rSCAN predicts that PtPdTe4 (P-3m1) has a volume of 25.5 Å³ per atom. TPSS predicts that Pd₅TiZn (P4/mmm, tetragonal) has a density of states within about 0.2 eV of the Fermi level of 0.730 states/eV per atom. MACE-MPA-0 (machine-learned potential) predicts that VW₃ (P4/mmm, tetragonal) has a bulk modulus of 340 GPa. DFT-HSE06 gives YTiPt (P4/nmm) a volume of 21.5 Å³ per atom. revTPSS gives BaScSn (P4/nmm) an energy of formation of -0.63 eV per atom. DFT-r2SCAN predicts that AuF₆Lu (R3̄, rhombohedral) (on the lattice of YAuF6) (remark: doubtful: it relaxed to a cell whose proportions differ from the given one's by over 8%) has a lowest optical phonon at the zone centre (negative if imaginary) of -237.4 cm⁻¹. DFT-HSE06 predicts that Rh₂SiZn (P4/mmm, tetragonal) has a density of states within about 0.2 eV of the Fermi level of 0.265 states/eV per atom, a mean Fermi velocity of 6.936 10⁵ m/s, a shear modulus (Hill average) of 77.56 GPa, a Young's modulus (Hill average) of 206.3 GPa, an elastic constant C11 of 382.6 GPa and an elastic constant C12 of 111.9 GPa. TASK gives Sb₄Se₃ (Pnma, orthorhombic) (at 1.5 GPa) a computed smallest direct gap of 1.457 eV. r2SCANh gives Ba₂Er₂O₅ (C2/m, monoclinic) (+0.75% biaxial strain in the (010) plane) a computed band gap of 4.22 eV. DFT (LDA) gives Ag₂Cl₆SnSr (R3, rhombohedral) an energy of formation of -1.34 eV per atom. GAM gives Co₂Fe₂MnSc (Imm2, orthorhombic) an energy of formation of -0.13 eV per atom. DFT-r2SCAN predicts that Sb₃Se₂ (R3̄m, rhombohedral) (-3.6% biaxial strain in the (0001) plane, other dimensions held) (remark: without LO-TO splitting) has a top optical phonon of 197 cm⁻¹. DFT-r2SCAN gives GeSiTa₂Ti₂ (P4mm, tetragonal) (on the lattice of Ta2V2GeSi) a mean distance to the nearest neighbour of 2.557 Å and a mean distance from the Ti site to its 8 nearest neighbours of 2.543 Å. DFT-r2SCAN gives NOZr₃ (R32, rhombohedral) a resistivity from phonons at 300 K (in the basal plane) of 101.8 μΩ cm, a resistivity from phonons at 300 K (along c) of 65.20 μΩ cm, an electron-phonon coupling constant λ of 0.489 and an electrons' mean free path at 300 K of 3.086 nm. N12 predicts that CuMg₄Si (I422, tetragonal) has a computed band gap of 0.00 eV. MACE-MPA-0 (machine-learned potential) gives Ca₅Se₄Te (Immm, orthorhombic) a volume of 27.8 Å³ per atom. TM predicts that Ge₄HfZr₃ (Cm, monoclinic) has a density of states within about 0.4 eV of the Fermi level of 0.379 states/eV per atom. DFT-r2SCAN predicts that BrCsF₂ (R3̄m, rhombohedral) (-1.5% biaxial strain in the (0001) plane) (remark: without LO-TO splitting) has a top optical phonon of 447 cm⁻¹. PET-OMat-S+D3(BJ) (machine-learned potential) predicts that GaIn₂N₃ (P3̄m1, trigonal) (-2% biaxial strain in the (0001) plane) has a mean lattice thermal conductivity at 300 K of 6.862 W/(m K), a lattice thermal conductivity across the c axis at 300 K of 6.551 W/(m K), a lattice thermal conductivity along the c axis at 300 K of 7.485 W/(m K) and a mean lattice thermal conductivity at 300 K with a single isotope of each element of 6.876 W/(m K). r2SCAN+D3(BJ) predicts that In₃Te₄ (R3̄m, rhombohedral) has a lowest optical phonon at the zone centre (negative if imaginary) of 18.71 cm⁻¹. DFT-PBEsol predicts that HfO₈Zr₃ (Pmm2, orthorhombic) has a volume of 20.9 Å³ per atom. DFT-r2SCAN predicts that Sc2SeTe (R3m) has a density of 5.327 g/cm³, a mean distance to the nearest neighbour of 2.817 Å, a lattice constant a of 3.874 Å, a lattice constant c of 21.33 Å and a mean distance from the Te site to its 6 nearest neighbours of 2.921 Å. r2SCAN+SOC gives Br₂CsK (R3̄m, rhombohedral) (at 2 GPa) a volume of 37.6 Å³ per atom. PET-OMAD-S (machine-learned potential) gives AgCd₂InS₄ (Cm, monoclinic) an energy of formation of -0.51 eV per atom.